Calculated properties

compound & space group & method & drift velocity of electrons in an electric field of 100 kV/cm [10⁷ cm/s] \\
\hline
AgAl3As2Te2 & P-4m2 & ensemble Monte Carlo (on r2SCAN's valleys corrected by HSE06) & 1.17 \\
zinc-blende GaP & F-43m & ensemble Monte Carlo (on r2SCAN's valleys corrected by HSE06) & 0.97 \\
InGeTe$_{3}$ & P$\bar{3}$1m & ensemble Monte Carlo (on r2SCAN's valleys corrected by HSE06) & 0.37 \\
K$_{2}$Zn$_{3}$SnP$_{4}$ & Cm & ensemble Monte Carlo (on r2SCAN's valleys corrected by HSE06) & 1.49 \\
silicon(IV) sulfide (SiS$_{2}$) & P2$_{1}$/c & ensemble Monte Carlo (on r2SCAN's valleys corrected by HSE06) & 0.86 \\